DFT results

At the RPBE//rev-vdW-DF2 level, loss of one Cl atom from adsorbed Nb(CH₃)₂Cl to the surface, forming Nb(CH₃)₂* and Cl*, on Si-terminated NbSi₂(10-12) (remark: this method puts whole depositions too far uphill; the surface itself rearranges; a bond is so stretched that an adsorbate may be little more than its pieces) shows a Δ_rE for separately adsorbed species of 0.04 eV.
According to RPBE//rev-vdW-DF2, Ir(CH₂CHCH₂)(CO)₂(a) → Ir(CO)₂(a) + CH₂CHCH₂(a) on the iridium (211) surface (remark: this method puts whole depositions too far uphill) has a Δ_rE for separately adsorbed species of -0.91 eV.
According to ωB97M-V//r²SCAN+rVV10, the reaction [C6H5S]* + Ru(tmm)(CO)3 → [C6H5S]Ru(tmm)(CO)2* + CO (Ru(tmm)(CO)3 = tricarbonyl(trimethylenemethane)ruthenium) at a full inhibitor layer of benzenethiol (bound by PhSH + NH2* → C6H5S* + NH3; 3.4 per nm²), less one molecule per cell, on amorphous Si₃N₄ with 4.3 NH₂ and 4.3 NH per 100 Å² of surface (1.16 nm² surface unit cell) (remark: not checked against measurements; its edge-sharing tetrahedra may be unusually reactive; one patch of a glass that a learned potential made; the slab has a lower form) has a ΔE_r for forming the adsorbed products from the non-interacting reactants of 1.25 eV and a reaction energy to the fully separated products, referenced to the separated reactants of 1.26 eV.
At the HSE06-D3(BJ)//r²SCAN+rVV10 level, the reaction H2O(g) → OH* + H* (dissociative adsorption) at the two atoms of one dimer (bare Ge and bare Ge) on clean Si(001)-(2×1) surface (surface cell area 2.36 nm²) (remark: not checked against measurements) shows an energy of reaction, from isolated reactants to product of -1.16 eV.
According to r²SCAN+rVV10//rev-vdW-DF2, Ru(10-15): RuO(acac)* -> RuO* + acac* (acac: acetylacetonate) (remark: this method puts whole depositions too far uphill) has a Δ_rE for separately adsorbed species of -0.49 eV.
At the optB88-vdW//rev-vdW-DF2 level, the reaction C6H6* + O* → cyclo[CCHCHCHCHCH]* + OH* on Mo(321) (remark: not checked against measurements) shows a Δ_rE for separately adsorbed species of 0.65 eV.
According to r²SCAN+rVV10, the reaction IMe → C5H7N2* + H* (by C-H scission, with the H going to the surface's N; IMe = 1,3-dimethylimidazol-2-ylidene) on clean TiN(100) surface (1.16 nm² surface unit cell) (remark: not checked against measurements) has a ΔE_r for forming the adsorbed products from the non-interacting reactants of -0.83 eV.
At the rev-vdW-DF2 level, the conversion of adsorbed CH₃CN and adsorbed oxygen into adsorbed CH₂CN and adsorbed OH on Co(0001) (remark: not checked against measurements) shows a Δ_rE for separately adsorbed species of 0.70 eV.